First-principles data

When Zn8CrSn3O2N10 (#7) is calculated with Meep, on r2SCAN with the gap of HSE06, the wire-grid extinction ratio at 193 nm is 41.7 dB and the wire-grid transmittance at 193 nm is 29 %.

We ran Meep, on r2SCAN with the gap of HSE06 on DyBi2O4I (#123) and found that its wire-grid extinction ratio at 193 nm is 28.4 dB and its wire-grid transmittance at 193 nm is 28 %.

We ran Meep, on r2SCAN on LaIrSb3 (Pbcm) (gap: HSE06, wavelength: 193, period: 100, width: 30, height: 150) and found that its wire-grid extinction ratio at 193 nm is 19.3 dB and its wire-grid transmittance at 193 nm is 31 %.

When Ni2CrMoO8 (Amm2) is calculated with Meep, on r2SCAN with the gap of HSE06, the wire-grid extinction ratio at 193 nm is 47.7 dB and the wire-grid transmittance at 193 nm is 27 %.

We ran Meep, on r2SCAN with the gap of HSE06 on CdZn2Se2Br2 (P-4m2) and found that its wire-grid extinction ratio at 193 nm is 37.3 dB and its wire-grid transmittance at 193 nm is 24 %.

We ran Meep, on r2SCAN+rVV10 with the gap of HSE06 on Ba2OS (#59) and found that its wire-grid extinction ratio at 193 nm is 34.1 dB and its wire-grid transmittance at 193 nm is 26 %.

We ran Meep, on r2SCAN with the gap of HSE06 on GdAlWO6 (#33) and found that its wire-grid extinction ratio at 193 nm is 34.1 dB and its wire-grid transmittance at 193 nm is 29 %.

We ran Meep, on r2SCAN with the gap of HSE06 on Tl2SnBr6 (#225) and found that its wire-grid extinction ratio at 193 nm is 33.8 dB and its wire-grid transmittance at 193 nm is 22 %.

We ran Meep, on r2SCAN with the gap of HSE06 on MgPdF6 (#149) and found that its wire-grid extinction ratio at 193 nm is 17.8 dB and its wire-grid transmittance at 193 nm is 39 %.

We ran Meep, on r2SCAN with the gap of HSE06 on Mg8TiSn7N16 (#1) and found that its wire-grid extinction ratio at 193 nm is 40.5 dB and its wire-grid transmittance at 193 nm is 26 %.

When orthorhombic antimony trioxide (#56) (gap: G0W0, wavelength: 193, period: 100, width: 30, height: 150) is calculated with Meep, on r2SCAN+rVV10 with the gap of G₀W₀@r2SCAN, the wire-grid extinction ratio at 193 nm is 36.6 dB and the wire-grid transmittance at 193 nm is 22 %.

When delafossite copper aluminum oxide (#166) is calculated with Meep, on r2SCAN+U with the gap of HSE06, the wire-grid extinction ratio at 193 nm is 14.7 dB and the wire-grid transmittance at 193 nm is 25 %.

We ran Meep, on r2SCAN with the gap of G₀W₀@r2SCAN on gallium vanadate (GaVO4) (#2) (gap: G0W0, wavelength: 193, period: 100, width: 30, height: 150) and found that its wire-grid extinction ratio at 193 nm is 49.9 dB and its wire-grid transmittance at 193 nm is 28 %.

When In4SnBi4 (#87) is calculated with Meep, on r2SCAN+rVV10, the wire-grid extinction ratio at 193 nm is 2.6 dB and the wire-grid transmittance at 193 nm is 29 %.

We ran Meep, on r2SCAN+rVV10 with the gap of HSE06 on γ-copper(I) iodide and found that its wire-grid extinction ratio at 193 nm is 40.8 dB and its wire-grid transmittance at 193 nm is 28 %.

When In4GaN5 (Cmc21) is calculated with Meep, on r2SCAN with the gap of HSE06, the wire-grid extinction ratio at 193 nm is 43.6 dB and the wire-grid transmittance at 193 nm is 27 %.

We ran Meep, on r2SCAN with the gap of HSE06 on CdIn7Ga2ON9 (#1) (gap: HSE06, wavelength: 193, period: 100, width: 28, height: 150) and found that its wire-grid extinction ratio at 193 nm is 46.6 dB and its wire-grid transmittance at 193 nm is 33 %.

We ran Meep, on r2SCAN+rVV10 with the gap of HSE06 on Cs2In2TeS3 (C2/c) and found that its wire-grid extinction ratio at 193 nm is 35.0 dB and its wire-grid transmittance at 193 nm is 25 %.

We ran Meep, on r2SCAN with the gap of HSE06 on CdZn2S3 (Cc) and found that its wire-grid extinction ratio at 193 nm is 34.6 dB and its wire-grid transmittance at 193 nm is 12 %.

When ScZrFe4 (#216) is calculated with Meep, on r2SCAN, the wire-grid extinction ratio at 193 nm is 11.4 dB and the wire-grid transmittance at 193 nm is 27 %.

We ran Meep, on r2SCAN with the gap of HSE06 on Y2IrAlH12 (#160) (gap: HSE06, wavelength: 193, period: 100, width: 30, height: 150) and found that its wire-grid extinction ratio at 193 nm is 33.1 dB and its wire-grid transmittance at 193 nm is 27 %.

When FeNi2B3 (#63) (gap: HSE06, wavelength: 193, period: 100, width: 30, height: 150) is calculated with Meep, on r2SCAN, the wire-grid extinction ratio at 193 nm is 27.8 dB and the wire-grid transmittance at 193 nm is 28 %.

We ran Meep, on PBEsol with the gap of HSE06 on Li2PdO2 (#71) (gap: HSE06, wavelength: 193, period: 100, width: 30, height: 150) and found that its wire-grid extinction ratio at 193 nm is 31.9 dB and its wire-grid transmittance at 193 nm is 24 %.

When Ba2GaNbO6 (#225) (gap: G0W0, wavelength: 193, period: 100, width: 30, height: 150) is calculated with Meep, on r2SCAN with the gap of G₀W₀@r2SCAN, the wire-grid extinction ratio at 193 nm is 37.2 dB and the wire-grid transmittance at 193 nm is 23 %.

When CaGe2O5 (Pbam) is calculated with Meep, on r2SCAN with the gap of HSE06, the wire-grid extinction ratio at 193 nm is 5.7 dB and the wire-grid transmittance at 193 nm is 69 %.

We ran Meep, on r2SCAN with the gap of HSE06 on Zn2TiSnN4 (#31) and found that its wire-grid extinction ratio at 193 nm is 29.8 dB and its wire-grid transmittance at 193 nm is 27 %.

When Mn3Ni5 (Cmmm) is calculated with Meep, on r2SCAN, the wire-grid extinction ratio at 193 nm is 10.5 dB and the wire-grid transmittance at 193 nm is 25 %.

When pyrite iron disulfide (#205) is calculated with Meep, on r2SCAN with the gap of HSE06, the wire-grid extinction ratio at 193 nm is 27.9 dB and the wire-grid transmittance at 193 nm is 29 %.

We ran Meep, on r2SCAN with the gap of HSE06 on Ga2Al4S9 (#36) and found that its wire-grid extinction ratio at 193 nm is 35.3 dB and its wire-grid transmittance at 193 nm is 22 %.

We ran Meep, on r2SCAN with the gap of HSE06 on Mg2PdO4 (Cmmm) and found that its wire-grid extinction ratio at 193 nm is 21.6 dB and its wire-grid transmittance at 193 nm is 28 %.

We ran Meep, on r2SCAN+rVV10 with the gap of HSE06 on orthorhombic bismuth metasilicate (#36) and found that its wire-grid extinction ratio at 193 nm is 38.2 dB and its wire-grid transmittance at 193 nm is 20 %.

When CoRu (#51) (gap: HSE06, wavelength: 193, period: 100, width: 30, height: 150) is calculated with an index that was given by hand (remark: with an index that was given by hand), the wire-grid extinction ratio at 193 nm is 30.1 dB, the wire-grid transmittance at 193 nm is 27 %, the film's refractive index n at 193 nm is 2.04 and the film's extinction coefficient k at 193 nm is 1.47.